First-principles data

At the DFT (r2SCAN) level, NdPt2B2C (I4/mmm) shows an elastic shear modulus of 87 GPa and a Young's modulus E of 230 GPa.